SiO2 (amorphous, 4.1 surface OH per nm²), Cl atom (bonded to Zr; one of 4 alike) of intact adsorbed ZrCl4, θ = 0.69 nm⁻² | PBEsol ΔSCF on r2SCAN+rVV10 geometries (remark: its lab check passed, but had no case like this; one small patch, and a learned potential made the glass; the surface is metastable, as it has a lower form) | binding energy E_b of the chlorine 2p3/2 level with respect to the vacuum level of the surface without adsorbates (calibrated to one measured line): 204.09 eV
clean tungsten (110) surface, reaction HfCp2Cl2 → Hf(C5H5)2Cl* + Cl* (HfCp2Cl2 = dichlorobis(cyclopentadienyl)hafnium) at a full inhibitor layer of acetylacetone (enol) (bound by Hacac → C5H7O2* + ½ H2; 2.7 per nm²), A = 1.48 nm², P = 10 Pa | transition-state theory on rev-vdW-DF2//r2SCAN+rVV10 (remark: not checked against measurements; a product has no bond to the surface, and might desorb; other bonds change too; the inhibitors move aside, over an unknown barrier; the product can fall back, so it assumes a further step that takes 1 s; with estimated vibrations) | lg(r_net / s⁻¹) per site, competing pathways excluded, T = 150 °C: -16.3 | lg(r_net / s⁻¹) per site, competing pathways excluded, T = 250 °C: -16.0 | lg(r_net / s⁻¹) per site, competing pathways excluded, T = 350 °C: -15.8
low-density non-crystalline InGaZnO4 (mass density 5.53 g/cm³), O atom (bonded to 2 In and 1 Zn; to 3 In and 1 Zn without the defect; 3.27 Å from the defect) at interstitial H (charge -1; as a hydroxyl; nearest metals In at 2.6 Å, Ga at 2.6 Å, Ga at 3.1 Å, In at 3.3 Å and Ga at 3.4 Å) | r2SCAN (remark: not checked against measurements; a learned potential made the glass; metals trap two of the electrons, and in HSE06 such forms are almost never as stable as charge +1; without the cell's charged background, about 0.2 eV higher per unit of positive charge; with the core hole its sign may differ) | initial-state O 1s core-level binding energy shift relative to the O average in the defect-free film: -0.41 eV | defect-induced initial-state shift in the O 1s binding energy of the same atom: -0.59 eV
bare Mo(110), Si atom (bonded to 2 H, and to 3 Mo of the surface) of intact adsorbed SiH4, coverage 0.89 per nm² | r2SCAN ΔSCF on r2SCAN+rVV10 geometries (remark: not checked against measurements; partly dissociated, with a bond stretched by over 18%; at best metastable, as a reacted form is lower) | ΔBE(Si 2p3/2) vs. Si bonded to 4 H in gas-phase SiH4, after adding the work function Φ of the adsorbate-free surface: -2.38 eV | silicon 2p3/2 chemical shift (initial-state part, relative to silicon bonded to 4 H in SiH4 vapour, after adding the work function of the surface without adsorbates): 1.22 eV | relaxation contribution to the Si 2p3/2 chemical shift relative to Si bonded to 4 H in the free SiH4 molecule, after addition of the adsorbate-free substrate's work function: -3.60 eV
silicon (110) passivated with hydrogen except at the sites involved, reaction SiH2CH3* + H* → SiH2* + CH4(g) (elimination from an adsorbed fragment; the group's CH3 leaves with the other site's H) at two bonded surface atoms (Ge-SiH2CH3 and Ge-H), calculated in a cell of 1.25 square nanometers | HSE06-D3(BJ)//r2SCAN+rVV10 with a CCSD(T) cluster correction (remark: not checked against measurements; the path's product lies well above the lowest) | energy of the separated products relative to the initial state: 2.10 eV | reaction energy (to the adsorbed products, before desorption): 1.96 eV | ΔE_des (gaseous product): 0.14 eV
gaseous SnCl2 in the saturated vapor over solid SnCl2, chain structure, space group Pnma, 4 formula units per primitive cell | r2SCAN+rVV10//rev-vdW-DF2 (remark: the same calculation in rev-vdW-DF2 missed its lab check on differences between like compounds; melting and decomposition are ignored; the crystal's vibrations may need more k-points) | mole fraction at the temperature giving a vapor pressure of 1 Torr: 0.72
a-Al2O3 with an OH site density of 7.2 sites/nm², reaction O-H* + Si3H8 → O-SiH(SiH3)2* + H2, A = 1.11 nm², P = 10 Pa | transition-state theory on optB88-vdW//r2SCAN+rVV10 (remark: r2SCAN+rVV10 missed its lab check on sticking probabilities; a higher saddle may lie on the way; includes a surface proton's move; one patch of a glass that a learned potential made; other bonds change too; the slab has a lower form) | lg(r_net / s⁻¹) per site, competing pathways excluded, T = 150 °C: -2.7 | lg(r_net / s⁻¹) per site, competing pathways excluded, T = 250 °C: -2.5 | lg(r_net / s⁻¹) per site, competing pathways excluded, T = 350 °C: -2.4 | lg(r_net / s⁻¹) per site, competing pathways excluded, T = 450 °C: -2.3
aqueous hydrolysis of the germanium model compound GeH(GeH3)F-GeH3 at the Ge-Ge bond, microsolvated by 3 additional waters, in pure water, associative channel | r2SCAN-D4/SMD//B3LYP-D4 (remark: this method missed its lab check) | ΔG_RC relative to isolated reactants (T = 25 °C): 20.2 kJ/mol | free energy of intermediate 1 (adduct) at 25 °C with respect to the separated reactants: 16.7 kJ/mol | ΔG‡ measured from the separated reactants at 25 °C (TS2: Ge–Ge scission and H transfer): 130.2 kJ/mol | ΔG of the second intermediate vs. separated reactants (bond broken, new group bound to the center, 25 °C): 125.3 kJ/mol | Gibbs free energy of the product complex relative to the separated reactants at 25 °C: 14.9 kJ/mol
B at the Σ9 (221)[1-10] symmetric tilt grain boundary in fcc Ir, one solute atom per 0.89 nm² | PBEsol (remark: only its sign in r2SCAN was checked against measurements) | ΔW_sep per solute atom (Rice-Wang), solute at the most stable site of either fracture surface, negative for embrittlement: 0.17 eV
CH3N(CH3)CH2CHNCH3 on the Ni/Si-terminated (111) surface of NiSi | optB88-vdW//rev-vdW-DF2 (remark: the same calculation in rev-vdW-DF2 missed its lab check) | chemisorption or physisorption energy (negative if bound): -2.81 eV | formation energy taking CH4(g), NH3(g) and H2(g) as reference states: 3.12 eV
adsorbate-free Cu(111), C atom (in C2H6ClSi; bonded to 3 H and Si; one of 2 alike) of reacted SiMe2Cl2 (split into C2H6ClSi (on Cu) and Cl (on Cu)), θ = 1.14 nm⁻² | r2SCAN ΔSCF on r2SCAN+rVV10 geometries (remark: its lab check passed, but had no case like this; other products may be lower) | C 1s core-level binding energy (CLBE, Fermi-level reference, aligned to one measured peak): 283.68 eV
diamond cubic Si (space group Fd-3m), interstitial Cr, charge +1, spin 5/2, about Td symmetry, nucleus: Si with 4 Si at 2.33 to 2.42 Å and 1 Cr at 2.47 Å, 2.47 Å from the atom with the most spin, mean of 4 alike | PBEsol on HSE06 geometries (remark: the isotropic part lacks core polarization) | ²⁹Si Fermi contact term: 4.30 MHz | ²⁹Si anisotropic HFCC A_aniso (A∥ = A_iso + 2A_aniso): 1.13 MHz
amorphous In-Ga-Zn oxide (In:Ga:Zn = 4:1:1), O atom (bonded to 4 In; 2.81 Å from the defect) at interstitial H (charge -1; as a hydroxyl; nearest metals In at 2.4 Å, In at 2.4 Å, In at 2.5 Å, In at 2.9 Å and Ga at 3.0 Å) | r2SCAN (remark: such values missed their lab check; a learned potential made the glass; metals trap two of the electrons, and in HSE06 such forms are almost never as stable as charge +1; includes a lasting rearrangement of the glass) | electric quadrupole coupling constant C_Q of the O-17 nucleus: -2.29 MHz | EFG tensor asymmetry: 0.42
polar orthorhombic HfO2 whose cation sites are 6.25% Al and 6.25% Y, with 3.12% of the O sites vacant to compensate, zero external stress, random alloy modelled by one Hf28Al2Y2O62 SQS | HSE06 (remark: not checked against measurements; the polar phase is strongly distorted) | theoretical band gap E_g (counting any defect levels): 5.8 eV
monoclinic HfO2 (space group P21/c), La on Hf's site next to a vacancy of O, charge -2, spin 1/2, on the O site with 3 Hf at a mean 2.08 Å, about C1 symmetry | DD-PBE0 on HSE06 geometries | summed spin population Σρ(Hf): 0.61 electrons | summed spin population Σρ(La): 0.03 electrons | summed spin population Σρ(O): 0.37 electrons
single Mn atom on freestanding 1H-TaS2 monolayer with an S divacancy formed by removing the top and bottom S atoms of one column | RPBE on rev-vdW-DF2 geometries (remark: the same calculation in r2SCAN+rVV10 missed its lab check) | depth of the deepest binding site below the free-atom energy (positive if bound): 2.92 eV | saddle-point energy for permeation relative to the free atom: -0.79 eV | energy at the most stable site relative to an adatom on the pristine sheet: 0.07 eV | saddle-point energy for permeation through the sheet, relative to an adatom on the pristine sheet: 2.20 eV
monoclinic ZrO2 (space group P21/c), Si on Zr's site next to a vacancy of O, in its lowest form at each charge | HSE06 (remark: not checked against measurements) | min eig(P_ij), elastic dipole tensor, q = +2, E_F − E_VBM = 0 (positive for expansion): -15.8 eV | P_2 (principal elastic dipole components ordered P_1 ≤ P_2 ≤ P_3, positive = expansive), q = +2, E_F = E_VBM: -5.3 eV | P_1 in the +2 charge state for E_F = E_v (elastic dipole principal values ordered P_1 ≥ P_2 ≥ P_3, positive for dilatation of the crystal): 11.4 eV
surface reaction Mo(HF)NF2(ads) → MoNF2(ads) + HF(ads) on Mo/N-terminated β-Mo2N(001) | rev-vdW-DF2 (remark: this method puts whole depositions too far uphill) | Δ_rE for separately adsorbed species: 0.12 eV
free-standing (001) slab of polar orthorhombic (Pca21) Hf0.5Zr0.5O2 with 4 cation layers, polarized along c, alternating planes of hafnium and zirconium, F⁻ attached to the positive face and fluorine substituted for oxygen on the negative face, 1 of each per 26 Å² | PBEsol on r2SCAN+rVV10 geometries (remark: not checked against measurements; rough, as the bare film leaves this phase) | reaction energy per pair of surface charges added to the bare film, consuming HF and releasing H2O (negative = favorable): -1.452 eV
the aqueous conversion of [Co(C2H7NO)(H2O)4]³⁺ (octahedral, singlet, ligand bound by 1 alcohol OH and 1 amine N, protonated at coordinated alcohol O) to [Co(C2H7NO)(H2O)5]³⁺ (octahedral, singlet, ligand bound by 1 amine N, protonated at alcohol O), balanced by liquid water; ligand, in any protonation state: ethanolamine | r2SCAN-D4/SMD//B3LYP-D4 with no outer waters (remark: not checked against measurements) | change in standard Gibbs free energy at 25 °C: 16.1 kJ/mol
Hf0.5Zr0.5O2, polar orthorhombic phase (Pca21), (111) epitaxial film, biaxial strain of -3%, alloy modelled by one Hf16Zr16O64 SQS, spatially uniform switching by oxygen transit through the metal planes, via Pbcm | LDA (remark: not checked against measurements) | polarization switching barrier: 111.1 meV per formula unit | P_s = ΔP/2 along the c axis: 64.1 μC/cm2
cubic rhodium metal (Rh) (space group No. 225), Ar(Rh) defect | RPBE + defect scattering theory | specific residual resistivity (dilute limit): 4.05 μΩ cm per at.%
amorphous 3:1:2 indium-gallium-zinc oxide, O atom (bonded to 2 In and 2 Zn; 3.06 Å from the defect) at an O vacancy holding one H (charge +1; as H on metal; the missing O was bonded to 3 In and 1 Ga; nearest metals In at 2.0 Å, In at 2.2 Å, In at 2.3 Å, Ga at 2.8 Å and Zn at 3.2 Å) | r2SCAN (remark: such values missed their lab check; a learned potential made the glass) | electric quadrupole coupling constant C_Q of the O-17 nucleus: 1.57 MHz | EFG tensor asymmetry: 0.57
β-Si3N4(0001) surface terminated with 6.0 OH nm⁻² and 6.0 NH nm⁻², reaction O-H* + MoO2(acac)2 → O-MoO2(acac)* + Hacac (MoO2(acac)2 = bis(acetylacetonato)dioxomolybdenum), cell footprint 1.50 nm² | r2SCAN+rVV10 (remark: this method missed its lab check on barriers; the slab has a lower form) | transition-state energy relative to the adsorbed state: 0.70 eV | transition-state energy relative to the separated reactants: -0.69 eV
P42/nmc HfO2 with 12.5 cation% Ce layered plane by plane into adjacent cation planes normal to the polar phase's b-axis, unstrained Hf28Ce4O64 supercell | r2SCAN+rVV10 (remark: not checked against measurements) | average high-frequency dielectric constant ε_∞: 5.05
reaction 3 Mo(CO)6(g) + 1/3 Si3H8(g) → Mo3Si(s) + 18 CO(g) + 4/3 H2(g) | optB88-vdW//rev-vdW-DF2 (remark: this method missed its lab check, putting depositions too far uphill) | reaction energy without zero-point or thermal corrections: 13.93 eV | Δ_rG at 200 °C, p_i = 1 bar for every gas: 2.20 eV | Δ_rG at 300 °C, p_i = 1 bar for every gas: -0.03 eV | Δ_rG at 400 °C, p_i = 1 bar for every gas: -2.23 eV
the reaction HCO* → CH* + O* on Al/Co-terminated CoAl(110) | rev-vdW-DF2 (remark: not checked against measurements) | Δ_rE for separately adsorbed species: -0.74 eV
CH2C(CH)CH2* → CH2C(C)CH2* + H* on Ru(10-11) | harmonic transition-state theory on r2SCAN+rVV10//rev-vdW-DF2 (remark: the same calculation in rev-vdW-DF2 missed its lab check on barriers) | log10 of the forward rate constant in s⁻¹ at 200 °C: 11.6 | log10 of the forward rate constant in s⁻¹ at 300 °C: 11.9 | log10 of the forward rate constant in s⁻¹ at 400 °C: 12.1 | log10 k_b (s⁻¹ per site, unit coverages) at 300 °C: 5.3